Compound  Case  Theory  Remark  Oxygen 1s ionisation energy referred to the vacuum level and calibrated against one measured line [eV]  E_B(O 1s) − E_B(substrate O 1s) [eV]  Initial-state component of the O 1s binding energy shift with respect to the substrate line [eV]  O 1s core-level shift from the substrate line (final-state part only) [eV]
(0001) surface of α-quartz (SiO2) with 9.7 geminal silanol groups per nm²  surface O atom (bonded to 2 Si; 1.5 Å below the surface's top heavy atom; one of 7 alike)  r2SCAN ΔSCF on r2SCAN+rVV10 geometries  its lab check passed, but had no case like this  538.17  0.16  -0.01  0.17